Formula; Space group; System; Functional; Result
CoTe2; -; sheet, two layers, turned 180°, Te over Co; LDA; calculated E_gap 0.0 eV
Al2 As3 Ga1 In3 Sb3; #25; (1,1) superlattice; MACE-MPA-0 (machine-learned potential); enthalpy of formation -0.2 eV/atom
Nb1 Se2; -; sheet; r²SCAN; calculated E_gap 0.0 eV
InGaSeS; Pm; 3 + 3 superlattice; PBEsol; directional harmonic mean hole mass ⟨1/m_h*⟩⁻¹ 0.430 m₀